crystal; symmetry; system; theory; magnetic moment of Mn [μB]
Cu; Fm-3m; foreign Mn atom on the (100) crystal face, unreconstructed, with the step along [011], on the vicinal (9 -1 1) surface with terraces 11.4 Å wide, one Mn per 7.6 Å of step, with Mn in place of a top-layer Cu atom at the step's foot; DFT (PBEsol); 3.8